| formula | symmetry | system | functional | remark | result |
|---|---|---|---|---|---|
| 4H-SiC | P6₃mc | substitutional Mg impurity at the Si site complexed with a substitutional vanadium impurity at the Si site, 4H polytype, charge +1, spin 1, on the hexagonal site of Si and the quasi-cubic site of Si, about Cs symmetry, nucleus: C with 3 Si at 1.85 to 1.86 Å and 1 Mg at 2.16 Å, 3.41 Å from the atom with the most spin | r²SCAN on HSE06 geometries | in a test radical the isotropic part was over 25% off the all-electron value | isotropic ¹³C hyperfine coupling constant 26.4 MHz; anisotropic ¹³C HFC A_aniso (A∥ = A_iso + 2A_aniso) 15.3 MHz |
| C | Fd-3m | substitutional O atom complexed with a substitutional S atom, charge +1, spin 1/2, about Cs symmetry, nucleus: C with 4 C at 1.53 to 1.55 Å, 2.34 Å from the atom with the most spin | DFT-HSE06 | - | isotropic ¹³C hyperfine coupling constant 20.9 MHz; anisotropic ¹³C HFC A_aniso (A∥ = A_iso + 2A_aniso) 2.55 MHz; Voronoi spin population of the atom 0.021 electrons; s-projected spin magnetization within the atom's PAW sphere 0.003 electrons; p-orbital spin population in the atom's PAW sphere 0.010 electrons |